First-principles data

Q: What does r²SCAN with HSE06 band edges give for a substitutional Co impurity at the Zr site in monoclinic zirconium(IV) oxide in P21/c (remark: less sure for a partly filled d or f shell; a charge may not be stable; the host's gap may be too narrow; this method missed its lab check)?
A: The trap level E_t − E_v (+2/+1) is 0.88 eV, the trap depth E_c − E_t (+2/+1) is 4.32 eV, the trap level E_t − E_v (+1/0) is 0.95 eV, the trap depth E_c − E_t (+1/0) is 4.26 eV, the trap level E_t − E_v (−2/−3) is 5.13 eV and the trap depth E_c − E_t (−2/−3) is 0.08 eV.

Q: What does r2SCAN give for a Si dangling bond (backed by two Si and one O) with added CH3 near the interface of HfO2/SiO2 on Si(001) (0.6 Å into the silicon from its upper (001) interface with SiO2 (interface 1)) (remark: one site in one model; the site was built around H, so may be tight; a lower structure may be missing; not checked against measurements)?
A: The binding energy (positive if bound) relative to a free CH3 radical, charge 0 before and after is 2.76 eV, the binding energy (positive if bound) relative to a free CH3 radical (Fermi level at the VBM of Si) is 2.65 eV, the binding energy (positive if bound) relative to a free CH3 radical (Fermi level at mid-gap of Si) is 2.76 eV and the binding energy (positive if bound) relative to a free CH3 radical (Fermi level at the CBM of Si) is 2.76 eV.

Task: estimate the optB88-vdW//rev-vdW-DF2 result for OH* decomposition to H* and O* over the silicon-terminated (021) facet of C49 TiSi2 (indexed with a < c < b) (remark: not checked against measurements).
Answer: ΔE of reaction with adsorbates at infinite separation -0.47 eV

Q: What does r2SCAN give for a Ga atom (bonded to 4 O; to 5 O without the defect; 3.85 Å from the defect) at an O vacancy (charge +2; the missing O was bonded to 1 In and 2 Ga; nearest metals Ga at 2.2 Å, In at 2.5 Å, Ga at 2.7 Å, Ga at 3.2 Å and In at 3.7 Å) in InGaZnO4 quenched into the amorphous state at 3 K ps⁻¹ (remark: such values missed their lab check; a learned potential made the glass; includes a lasting rearrangement of the glass)?
A: The ⁷¹Ga quadrupolar coupling constant C_Q is -15.9 MHz and the asymmetry η_Q of the quadrupole coupling tensor is 0.75.

Q: What does rev-vdW-DF2 give for the elementary step CH3OH* → CH3O* + H* on F-covered Mo(110) with 7.1 preadsorbed F atoms per nm² (surface cell area 1.12 nm²) (remark: not checked against measurements)?
A: The ΔE of reaction with adsorbates at infinite separation is -1.09 eV.

Task: estimate the r²SCAN+rVV10 result for scandium-doped Hf0.5Zr0.5O2, antipolar orthorhombic phase (Pbca), 6.25% of cation sites doped, 1.56% of oxygen sites vacant as compensation (film constrained in plane to the (111) net of the polar phase, biaxially strained by -3%, own lowest-energy orientation, alloy modeled by one Hf15Zr15Sc2O63 SQS).
Answer: average effective coordination number of O 3.4 and average bond length l_av of O 2.114 Å

Task: estimate the r²SCAN on HSE06 geometries result for a substitutional Pt impurity at the Si site in low quartz (silicon(IV) oxide) (charge 0, spin 1, about C2 symmetry, nucleus: O with 1 Si at 1.62 Å and 1 Pt at 1.87 Å, 1.87 Å from the atom with the most spin, mean of 2 alike).
Answer: ¹⁷O quadrupolar coupling constant C_Q -5.86 MHz and Voronoi spin population of the atom 0.230 electrons

Q: What does HSE06 give for the complex formed by substitutional Au and a F interstitial defect in diamond cubic elemental silicon in Fd-3m (N↑ − N↓ equivalent to 0 μB at q = +2 and 1 μB at q = +1) (remark: it has rearranged away from the named sites)?
A: The trap level E_t − E_v (+2/+1) is 0.14 eV and the trap depth E_c − E_t (+2/+1) is 1.00 eV.